DFT results

[r2SCAN] non-crystalline In–Ga–Zn oxide with [In]:[Ga]:[Zn] = 1:1:2, O atom (bonded to 1 Ga and 3 Zn; 2.61 Å from the defect) at interstitial H (charge -1; as H on metal; nearest metals Ga at 1.6 Å, Zn at 1.9 Å, Zn at 2.3 Å, In at 3.0 Å and Zn at 3.2 Å) (remark: such values missed their lab check; a learned potential made the glass; usually not the lowest form at this charge; includes a lasting rearrangement of the glass): ¹⁷O quadrupolar coupling constant C_Q = -4.32 MHz, quadrupolar asymmetry = 0.20
[r2SCAN] copper dialuminide in I4/mcm, platinum substituting for aluminum (Pt_Al): point-defect relaxation volume from a 192-site supercell calculation = -2.9 Å3, d_min(defect–Al) = 2.50 Å, displacement of the Pt defect atom from its site center = 0.18 Å, Bader charge on the Pt point-defect atom = -1.92 e
[PBE0-D3(BJ)] the gas-phase reaction GaF3(CO) → GaF3 + CO: Ga-C internuclear distance to the outgoing ligand in the undissociated reactant = 2.270 Å, summed Wiberg-Mayer bond order to the departing ligand = 0.42, k_rel (relaxed force constant) of the bond undergoing dissociation = 49 N/m, Bader charge of the leaving ligand in the reactant = 0.10 e, electronic bond dissociation energy without fragment relaxation = 64 kJ/mol
[optB88-vdW//rev-vdW-DF2] SiH₃Cl on Si-terminated HfSi(210) (b < c < a setting) (remark: the same calculation in rev-vdW-DF2 missed its lab check): E_ads (negative if bound) = -1.49 eV, formation energy (gas-phase references: SiH₄, HCl, H₂) = -2.28 eV
[RPBE//rev-vdW-DF2] surface reaction Si₂H₆_ads + F_ads → SiH₃SiH₂_ads + HF_ads on Si-terminated tetragonal MoSi₂(112) (remark: not checked against measurements): surface reaction energy ΔE, each adsorbate in its own cell = 0.75 eV
[B2GP-PLYP-D3(BJ)//ωB97X-D3(BJ)] the gas-phase dissociative electron attachment e⁻ + Sn(NHMe)4 → Sn(NHMe)3 + NHMe⁻ (remark: not checked against measurements): reaction threshold energy from thermochemistry at 0 K = 2.34 eV
[r2SCAN+rVV10] O₃ on the clean wurtzite ZnO(101̄0) surface, adsorbed without dissociation, 0.75/nm² (remark: the gap nearly closes, so it's sensitive to the cell and method): non-local van der Waals contribution to the adsorption energy = -0.17 eV, ZPE change on adsorption = 0.03 eV, highest harmonic vibrational frequency of the adsorbate = 999 cm^-1
[r2SCAN] non-crystalline In–Ga–Zn oxide with [In]:[Ga]:[Zn] = 2:1:3, O atom (bonded to 1 In and 3 Zn at 1.92 to 2.27 Å), pristine structure from quench run 1 (remark: such values missed their lab check; a learned potential made the glass): ¹⁷O quadrupolar coupling constant C_Q = -1.58 MHz, quadrupolar asymmetry = 0.70
[r2SCAN+rVV10//rev-vdW-DF2] Ti(N(CH3)2)3Cp adsorbed on Si/Ti-terminated C54-TiSi2(131) (axes a < b < c) (remark: the same calculation in rev-vdW-DF2 missed its lab check; some starts fell apart, so it may be short-lived): energy of formation from gaseous Ti(N(CH₃)₂)3Cp = -2.11 eV, ΔE_form (ref. Ti(s), CH₄(g), NH₃(g), H₂(g)) = 8.56 eV
[ωB97M-V//ωB97X-D3(BJ)] gas-phase ion-pair formation e⁻ + MoO2Cl2(NHMe2) → MoOCl2(NHMe2)⁺ + O⁻ + e⁻ (remark: not checked against measurements): reaction threshold energy from thermochemistry at 0 K = 11.14 eV
[RPBE ΔSCF on r2SCAN+rVV10 geometries] pristine TiN (100) facet, Cl atom (in Cl3Si; bonded to Si, and to Ti of the surface; one of 2 alike) of reacted SiCl4 (split into Cl3Si (on Ti) and Cl (on Ti)), adsorbate coverage of 0.86 per nm² (remark: not checked against measurements; other products may be lower): BE(Cl 2p3/2) + Φ(adsorbate-free surface) − BE(Cl 2p3/2, Cl bonded to Si in SiCl₄ gas) = -4.27 eV
[r2SCAN] InGaZnO₄ in a low-density amorphous state at 5.53 g/cm³, Zn atom (neighbours O at 1.93, 1.95, 1.97 and 2.01 Å; nearest metal In at 3.11 Å; 2.96 Å from the defect) at interstitial H (charge 0; as H on metal; nearest metals In at 2.1 Å, In at 2.7 Å, In at 2.8 Å, Zn at 3.0 Å and In at 3.4 Å) (remark: a learned potential made the glass; the isotropic part lacks core polarization; this form is never the stable one in HSE06): zinc-67 isotropic hyperfine constant = -8.0 MHz, principal ⁶⁷Zn hyperfine coupling constant of smallest magnitude = -7.4 MHz, ⁶⁷Zn hyperfine principal value (intermediate in magnitude) = -7.9 MHz, principal value of A(⁶⁷Zn) with the largest magnitude = -8.7 MHz
[ωB97M-V//ωB97X-D3(BJ)] gas-phase ion-pair formation e⁻ + Co(MeCp)(CO) → Co(CO)⁺ + MeCp⁻ + e⁻ (remark: not checked against measurements): reaction threshold energy from thermochemistry at 0 K = 8.75 eV
[PBE0-D3(BJ)/SMD//B3LYP-D4 with 12 explicit outer waters] equilibrium [NbCl₅(H₂O)](aq) + Cl⁻(aq) ⇌ [NbCl₆]⁻(aq) + H₂O (remark: the same calculation in ωB97M-V/SMD missed its lab check; the method's mean absolute error on like measurements is 2.2 log units): common logarithm of the equilibrium binding constant at 25 °C = -6.6
[r2SCAN+rVV10] antipolar orthorhombic (Pbca) ZrO2 with Lu on 3.12% of the cation sites and Ta on 3.12% of the cation sites, stress-free, one quasi-random Zr30LuTaO64 cell: mean atomic charge of Lu from Bader analysis = 2.22 e, mean atomic charge of Zr from Bader analysis = 2.69 e, mean atomic charge of Ta from Bader analysis = 3.04 e, mean atomic charge of O from Bader analysis = -1.34 e
[r2SCAN+rVV10] polar orthorhombic (Pca21) Hf0.5Zr0.5O2 with Ge on 6.25% of the cation sites, (111) film at 0% biaxial strain, one quasi-random Hf15Zr15Ge2O64 cell, uniform polarization reversal with oxygen crossing the cation planes, through Pbcm (remark: not checked against measurements): polarisation switching barrier = 165.0 meV per formula unit, energy difference between the reversed and initial states at fixed dopant positions = 0.7 meV per formula unit, Ps = ΔP/2 along the c axis = 77.1 μC/cm2, out-of-plane component of the spontaneous polarization (Ps) = 45.1 μC/cm2
[rev-vdW-DF2] Si(100)-(2×1), with one H on each dimer atom, band of the twist of CH2 bonded to C and N (3 modes per cell) at the reacting site after the step Si-H* + Hf(NEtMe)4 → Si-Hf(NEtMe)3* + HNEtMe, 1.2 nm² cell (remark: not checked against measurements; the product may have lower forms): IR intensity per cell with the field normal to the surface = 2.9 km/mol
[LDA] monolayer In₂S₃ in the α-In₂Se₃ structure, under -1% biaxial strain, relaxed from a polar initial structure, fourfold-coordinated metal at the bottom and sixfold-coordinated metal on top (remark: not checked against measurements; another form is lower than the polar one): valence-band maximum (VBM) vs. vacuum above the slab = -7.113 eV, conduction band edge with respect to the vacuum level above the slab = -5.952 eV
[HSE06 ΔSCF on r2SCAN geometries] Ga₂O₃ with an amorphous structure, O atom (of a hydroxyl; neighbours Ga at 1.92 Å (which has 4 O), Ga at 2.06 Å (5 O); H at 0.981 Å; 0.98 Å from the defect) at interstitial H (charge -1; as a hydroxyl; nearest metals Ga at 2.4 Å, Ga at 2.5 Å, Ga at 2.5 Å, Ga at 2.6 Å and Ga at 2.9 Å) (remark: a learned potential made the glass; metals trap two of the electrons, and in HSE06 such forms are almost never as stable as charge +1; without the cell's charged background, about 0.2 eV higher per unit of positive charge): XPS chemical shift ΔEb of the O 1s level relative to its mean in the defect-free film = 1.25 eV
[r2SCAN+rVV10] a single Pt adatom on bare Ge(100), with buckled dimers (p(2×2)), including any reaction with the surface (remark: this method missed its lab check; an atom lies within the surface; it reacts with the surface, and a lower structure may well be missing): −E_ads, relative to the free atom (positive for stable adsorption) = 5.15 eV
[PBEsol] adsorbed molybdenum cluster of 5 atoms on clean RuO₂(110) (remark: the slab's magnetism may be an artefact; the same calculation in r2SCAN+rVV10 missed its lab check; reactions weren't searched for, so a lower one may exist): ΔE (surface-bond-breaking vs lowest-energy intact configuration) = -4.72 eV
[scalar-relativistic PBE0] an isolated pair of neutral Ca atoms, lowest electronic state found, relative to the separate atoms (remark: not checked against measurements): V(r = 0.2 Å) = 7780.1 eV, V(r = 0.25 Å) = 5000.3 eV, V(r = 0.3 Å) = 3301.9 eV, V(r = 0.35 Å) = 2264.9 eV, V(r = 0.4 Å) = 1611.4 eV, V(r = 0.45 Å) = 1177.3 eV
[RPBE//r2SCAN+rVV10] (0001)-oriented GaN with OH (θ = 0.75) and H₂O (θ = 0.25) on separate top Ga atoms, after Cl-for-OH substitution at an areal density of 8.6 × 10¹⁴ cm⁻², reaction OH(surface) + 1/2 Cl2(g) → Cl(surface) + 1/2 O2(g) + 1/2 H2(g), in-plane supercell area: 1.05 nm2 (remark: not checked against measurements; a rebuilt layer, which a real surface needn't reach; the polar slab has an unscreened field; the starting surface has a lower form): ΔEr averaged over coverage from 0 to this value = 1.26 eV
[PBEsol ΔSCF on r2SCAN+rVV10 geometries] bare Ru(0001), Cl atom (bonded to 3 Ru of the surface; one of 2 alike) of reacted Cl2 (split into 2 × Cl (on Ru)), coverage 0.99 per nm² (remark: other products may be lower): Cl 2p3/2 BE (vs. EF, one-point calibration to experiment) = 198.96 eV
[LAK ΔSCF on r2SCAN geometries] amorphous Ga-Zn oxide (Ga:Zn = 1:5), O atom (neighbours Ga at 1.78 Å (which has 4 O), Ga at 1.83 Å (4 O), Zn at 2.00 Å (4 O)), defect-free, quenched sample 1 (remark: not checked against measurements; a learned potential made the glass): XPS chemical shift ΔEb of the O 1s level relative to its mean in the defect-free film = 0.49 eV
[ωB97M-V//ωB97X-D3(BJ)] gaseous Al(NEt2)2, name: bis(diethylamido)aluminium: energy change of the cation on relaxation from the neutral geometry = -1.34 eV, anion relaxation energy (E_relaxed − E_neutral geometry) = -0.52 eV
[r2SCAN on r2SCAN+rVV10 geometries] amorphous SiBCN with 8% H (modelled as Si28B24N54C8H10), reaction B-N + HF → B-F + H-N of one molecule with one B-N bond, at one 1.45 Å bond picked for a low transition state and for a low product, with the attacked B bonded to 3 N, and the leaving N to 1 H and 2 B at angles of 104° and 118° to the bond (remark: not checked against measurements; the glass is a bond-switching model; this glass's gap and easiest reactions may be those of defects): energy of the pre-reaction complex relative to the gas-phase molecule and the bare glass = -0.57 eV
[r2SCAN] Mg/Zr co-substituted wurtzite AlN with cation-site fractions of 16.7% Mg and 16.7% Zr, (0001) film, 0% biaxial strain, one Al₃₂Mg₈Zr₈N₄₈ SQS (remark: the same calculation in r2SCAN+rVV10 missed its lab check): ε∞ perpendicular to c = 4.91, extraordinary component of the high-frequency dielectric tensor, E ∥ c = 5.12
[scalar-relativistic r2SCAN] an isolated pair of neutral Ru and Re atoms, lowest electronic state found: excitation energy from the lowest to the next electron configuration found at 1.4 Å = 0.79 eV, excitation energy from the lowest to the next electron configuration found at 1.5 Å = 0.79 eV, excitation energy from the lowest to the next electron configuration found at 1.6 Å = 0.68 eV, excitation energy from the lowest to the next electron configuration found at 1.8 Å = 0.49 eV, excitation energy from the lowest to the next electron configuration found at 2 Å = 0.19 eV
[LDA] perovskite SrTiO3 with 1 Mg for Ti and 2 Ta for Ti in 4 formula units, lowest arrangement found, stress-free, space group P-1, pseudocubic axes a ≤ b ≤ c (remark: not checked against measurements; omits the quantum motion that keeps real SrTiO3 non-polar; includes local shifts around the defects): ionic polarization calculated from formal charges = 0.0 μC/cm2
[HISS] Ga vacancy with added 3 H near the interface of amorphous Al₂O₃ on amorphous InGa₃Zn₂O₈, 2.2 Å from interface 1 on the amorphous InGa₃Zn₂O₈ side (remark: one site in one model; the defect moves or rebonds away from this site; not checked against measurements): E_bind(3 H) referenced to free atoms, positive for binding, at EF = EC of a-InGa₃Zn₂O₈ = 8.82 eV
[r2SCAN+rVV10] Al(111) whose terrace holds 8.2 F atoms per nm², etch step *AlF2 + *F → AlF3(g) (the Al is an adatom, and takes F from the terrace), in-plane supercell area: 1.10 nm2 (remark: other bonds change too; the saddle may be that of another motion): Al-F separation at the saddle point (bond formed in the reaction) = 3.16 Å, Al–F distance at the saddle point, shorter of two bonds broken by the reaction = 1.65 Å, Al-F distance at the transition state, a bond that the reaction breaks, longer of two = 4.56 Å, lower bound on the imaginary frequency of the transition state = 53 cm^-1